LC-ωPBE-D3(BJ)/SMD//B3LYP-D4 predicts that the oxidation of Ge(OH)$_{3}$–SiH$_{3}$ (SiGe model cluster) at the Ge–Si bond by CH3COOOH(aq) (reactants plus 3 explicit H2O, etchant conc. 1 M, multistep oxidative route) (remark: this method missed its lab check; the change with temperature is unreliable; ωB97M-V's barriers for Ge and SiGe are far above those from measured etch rates) has a log10 of the Eyring rate per bond in s⁻¹ (80 °C, 1 mol/L of etchant) of -0.1.

PBE0-D3(BJ)/SMD//B3LYP-D4 predicts that the aqueous cleavage of the Si-O bond of Si(OSiH3)2(CH3)-OSiH3 (a cluster model of a low-k organosilicate) by water (helped by acetic acid) (associative attack at 1 molar etchant, with 3 more water molecules included explicitly) (remark: this method missed its lab check; the change with temperature is unreliable) has a log10 of the Eyring rate per bond in s⁻¹ (80 °C, 1 mol/L of etchant) of -2.3.